First-principles data

According to r²SCAN+rVV10 with HSE06 band edges, Se vacancy in Cd4SeS3 (Pmn21) (remark: further charges may be stable) has a (+2/0) charge transition level above the VBM of 1.10 eV and a (+2/0) charge transition level below the CBM of 0.94 eV.

At the DFT-r2SCAN level, a perovskite yttrium scandate(001) slab (terminated by 2 O, with O beneath) shows an occupied surface-state level above the bulk VBM of 0.16 eV, an energy separation of unfilled surface states below the conduction-band bottom of 0.69 eV and a directionally averaged tensile surface stress of 2.8 N/m.

At the r²SCAN+rVV10 with HSE06 band edges level, Se vacancy in Mg3Se2S (Cc) (site 4a at 0.38 0.08 0.13, in the growth that favours it most) shows a defect formation energy at the valence band maximum (q = +2) of -2.39 eV, a defect formation energy at the valence band maximum (q = +1) of -0.41 eV, a defect formation energy at the valence band maximum (q = 0) of 1.63 eV, a defect formation energy at the valence band maximum (q = -1) of 5.45 eV and a defect formation energy at the valence band maximum (q = -2) of 9.99 eV.

According to DFT-r2SCAN, v_Ag^{0} in ZnAg2SiO4 (Pc) (under Ag-rich growth conditions, 2a site at x = 0.22, y = 0.3, z = 0.74) has an E_f (unrelaxed) of 1.38 eV and a Δμ_tot of 0.9 μ_B.

According to DFT-r2SCAN, a RuGd2B6(041) slab (Pbam) (B-terminated, with 2 B beneath) has a WF of 3.51 eV.

At the r²SCAN+rVV10 level, Ni2Ba (P21/m) shows an E_exfol of 32.6 meV/Å², an energy of exfoliation of 101 meV per atom, a single-layer electronic density of states at the Fermi energy of 0.99 per eV per atom, a monolayer work function of 2.54 eV and a single-layer total magnetization of 0.94 μB per formula unit.

According to r²SCAN+rVV10 with HSE06 band edges, Mg_Al in Al2CuAgTe4 (I-42m) (growth conditions giving the lowest defect formation energy) (remark: further charges may be stable) has a formation energy ΔE_f with the Fermi level at the center of the bandgap of -0.12 eV.

At the DFT-r2SCAN level, CuDy2B8O16 (P21/c) shows a distance between the nearest boron and oxygen atoms of 1.34 Å, a distance between the nearest copper and oxygen atoms of 1.95 Å and a distance between the nearest dysprosium and oxygen atoms of 2.28 Å.

According to r²SCAN with HSE06 band edges, H_i in BiPdHo (F-43m) (growth conditions giving the lowest defect formation energy) has a formation energy ΔE_f with the Fermi level at the center of the bandgap of 1.45 eV.

At the r²SCAN with HSE06 band edges level, v_Li in Li6NBr3 (Ibca) (on the 16f position with (x, y, z) = (0.11, 0.11, 0.46)) shows an unpaired-spin count for q = 0 of 1 and an unpaired-spin count for q = -1 of 0.00.

According to r²SCAN with HSE06 band edges, N_O in strontium germanate (P-1) (2i position, fractional coordinates 0.31, 0.63, 0.67) has a spectral width of the emission at T = 300 K (e⁻ capture, initial q = 0) of 0.68 eV.

According to DFT-r2SCAN, Li_Al-v_N in wurtzite aluminum nitride (P63mc) has a complex binding energy for (Li_Al-v_N)^{+2} from Li_Al^{0} + v_N^{+2} (isolated defects minus complex) of 2.58 eV, a complex binding energy for (Li_Al-v_N)^{+1} from Li_Al^{0} + v_N^{+1} (isolated defects minus complex) of 3.10 eV, a complex binding energy for (Li_Al-v_N)^{0} from Li_Al^{-1} + v_N^{+1} (isolated defects minus complex) of 2.44 eV, a complex binding energy for (Li_Al-v_N)^{-1} from Li_Al^{-2} + v_N^{+1} (isolated defects minus complex) of 2.24 eV and a complex binding energy for (Li_Al-v_N)^{-2} from Li_Al^{-2} + v_N^{0} (isolated defects minus complex) of 1.01 eV.

According to r²SCAN+rVV10, C8H6CdCl2N4 (Cmcm) has a heat of formation of -0.08 eV per atom.

At the r²SCAN with HSE06 band edges level, changchengite (IrBiS) shows a p-type doping limit above the VBM of -0.64 eV and an n-type pinning energy below the conduction band minimum of -0.11 eV.

At the DFT-HSE06 level, Ti_Si-v_C in 4H-silicon carbide (P63mc) shows a (+2/+1) charge transition level above the VBM of 0.87 eV, a (+2/+1) charge transition level below the CBM of 2.27 eV, a (+1/0) charge transition level above the VBM of 1.34 eV, a (+1/0) charge transition level below the CBM of 1.80 eV, a (0/-1) charge transition level above the VBM of 1.91 eV and a (0/-1) charge transition level below the CBM of 1.23 eV.

At the r²SCAN+U level, an ordered Ba0.5Sr0.5MnO3(10-12) slab (P63/mmc) (terminated by a half layer of O, with Mn beneath) shows an occupied surface-state level above the bulk VBM of 0.40 eV, an energy separation of unfilled surface states below the conduction-band bottom of 0.36 eV and a directionally averaged tensile surface stress of 0.5 N/m.